Calculated properties

Crystal & Symmetry & Case & Functional & Result \\
\hline
tetragonal Sc$_2$ZrCo$_3$ & P4/mmm, tetragonal & - & r2SCAN meta-GGA & lattice constant a 3.170 Å; lattice constant c 9.489 Å \\
Ta2NbFe9 & R-3m & neutral Ta vacancy, 36-atom cell, from the pure elements & SevenNet-0 (machine-learned potential) & defect formation energy 3.11 eV \\
hexagonal BaPd$_5$ & P6/mmm, hexagonal & Sr dopant on a Ba site, 1 in 6 & r2SCAN meta-GGA & substitution energy -0.08 eV \\
BaPdSbO6 & P312 & neutral Pd interstitial, 27-atom cell & r2SCAN meta-GGA & largest shift of a host atom 0.270 Å \\